Simulation summary

We ran PBEsol on Ca2AuAg (space group P4/mmm) and found that its θD^el is 205.9 K. We ran PBEsol on NbGaO4 (space group C2/m) and found that its θD^el is 511.4 K. We ran PBEsol on CdKRbO2 (space group I4mm) and found that its θD^el is 212.6 K. When MgBaOS (space group P63mc) is calculated with PBEsol+U+D4, the θD^el is 299.4 K. When Na2AgNbO4 (space group I-42m) is calculated with GAM, the θD^el is 283.1 K. We ran HISS on GaZnTaGe (space group I-4m2) and found that its θD^el is 388.1 K. When Mo2Hf2C3N (space group Pmmm) is calculated with PBEsol, the θD^el is 593.9 K. When SnMnRb2S4 (space group I-42m) is calculated with MACE-MPA-0 (machine-learned potential), the θD^el is 208.0 K. When Ti4Ga3Si5 (space group Cm) is calculated with PBEsol, the θD^el is 585.2 K. We ran PBEsol on Cs2AuCuSe2 (space group C2/m) and found that its θD^el is 108.6 K. We ran PBEsol on Ca2SeH2 (space group I4/mmm) and found that its θD^el is 393.5 K. We ran PET-OMat-S (machine-learned potential) on Al2Ga2InAs5 (space group Cm) and found that its θD^el is 313.6 K. When RbCdTlCl6 (space group P312) is calculated with LDA (remark: doubtful: it relaxed to a cell whose proportions differ from the given one's by over 8%), the θD^el is 133.7 K. When Al2AuTi (space group P4/mmm) is calculated with PBEsol, the θD^el is 400.5 K. When In2Rh (space group I4/mcm) is calculated with PBEsol, the θD^el is 261.6 K. When In3Ga2AsSb4 (space group Imm2) is calculated with PBEsol, the θD^el is 221.0 K. When SrZn2Pd3 (space group P6/mmm) is calculated with HSE06, the θD^el is 297.6 K. We ran PBEsol on SnSiO4 (space group P2/c) and found that its θD^el is 703.5 K. When Sn3Ag (space group P4/mmm) is calculated with HSE06, the θD^el is 90.70 K. When TaLi2NaO4 (space group C2/m) is calculated with PBEsol, the θD^el is 414.5 K. We ran PBEsol on AlB (space group R-3m) and found that its θD^el is 847.3 K. We ran PBEsol on RuMoTi2 (space group P4/mmm) and found that its θD^el is 429.5 K. When AlIn3P3Sb (space group R3m) is calculated with PBEsol, the θD^el is 285.7 K. When TiSi3O8 (space group C2/m) is calculated with PBEsol, the θD^el is 1033 K.